Within r²SCAN+rVV10, isolated Zn atom on substrate-free 1T-PtSe2 single layer with a cross-layer Se vacancy pair on nearest-neighbour top and bottom sites (as adsorbed) is found to have a Bader charge of Zn of 0.58 e, a m_Hirshfeld(Zn) of 0.00 μB, a N↑ − N↓ of 0 μB and a shortest Zn-Pt distance of 2.39 Å.

Within r²SCAN, a nearest-neighbor V_O–V_Ga pair in indium gallium zinc oxide [No. 10] (Ga and Zn ordered in rows, charge -1, on the O site with 2 Ga at 1.88 to 2.15 Å and 2 Zn at 1.97 Å, atom: Zn with 4 O at 1.92 to 2.12 Å, 2.2 Å from the defect) is found to have a ground-state Bader charge of Zn of 1.29 e and a Zn Bader charge variation ΔQ with respect to the perfect lattice of -0.04 e.

Within r²SCAN on r²SCAN+rVV10 geometries, a surface Zn atom (bonded to 4 O; 1.2 Å below the adsorbate-free surface's top heavy atom; one of 3 alike) beside the adsorbed product of the step O-H* + WF6 → O-WF5* + HF on hydroxylated (0001) surface of wurtzite ZnO with 5.6 bridging OH groups per nm² (0.92 nm⁻² coverage) (remark: the slab has an unscreened polarization field; the product may have lower forms) is found to have a Bader charge on Zn in the ground state of 1.31 e, a Zn Bader charge (core-hole state, incl. hole charge) of 1.88 e and a spread of the Zn 2p3/2 initial-state shifts across like atoms (highest minus lowest) of 0.41 eV.

Within rev-vdW-DF2, Zn adatom on a free-standing 1H-TaS2 monolayer containing a single top-layer S vacancy (where the adatom comes to rest after approaching the upper face) is found to have a Bader charge of Zn of 0.21 e, a m_Hirshfeld(Zn) of 0.00 μB, a N↑ − N↓ of 0 μB and a shortest Zn-Ta distance of 2.86 Å.

Within r²SCAN on r²SCAN+rVV10 geometries, a Zn atom (in C2H7HfO3Zn; bonded to 2 O and C) of the adsorbed product of the step Hf-O-H* + ZnEt2 → Hf-O-ZnEt* + C2H6 (earlier: HfCl4 binds at O-H and loses Cl as HCl, then H2O replaces the grafted group's Cl with OH, releasing HCl (three times)) on α-cristobalite SiO2(101) surface with 4.9 single silanol groups per nm² (0.61 nm⁻² coverage) (remark: the product may have lower forms) is found to have a Bader charge on Zn in the ground state of 0.98 e, a Zn Bader charge (core-hole state, incl. hole charge) of 1.55 e and an adsorbate's uptake of Bader electrons in response to core ionisation (overstates the charge transfer) of 0.12.

isolated Zn atom on substrate-free 1T-SnS2 single layer with a cross-layer S vacancy pair on nearest-neighbour top and bottom sites (as adsorbed) was studied in r²SCAN+rVV10, where its Bader charge of Zn equals 0.50 e, its m_Hirshfeld(Zn) equals 0.00 μB, its N↑ − N↓ equals 0 μB, its shortest Zn-S distance equals 2.34 Å and its shortest Zn-Sn distance equals 2.64 Å.

single Zn atom on freestanding pristine monolayer GaSe (as adsorbed) was studied in r²SCAN+rVV10, where its Bader charge of Zn equals 0.03 e, its m_Hirshfeld(Zn) equals 0.00 μB, its N↑ − N↓ equals 0 μB and its shortest Zn-Se distance equals 3.67 Å.

Within r²SCAN, Zn solute atom at an Os lattice site near the I2 SF on (0001) of osmium [No. 194] is found to have a QTAIM charge of Zn in the site adjacent to the fault plane of 0.47 e, a nearest-neighbor distance of Zn on the site nearest the fault plane of 2.741 Å, a QTAIM charge of Zn at a site remote from the fault of 0.48 e, a nearest-neighbor distance of Zn far from the fault of 2.703 Å and a ΔV_rel at a site remote from the fault plane of 0.0 Å^3.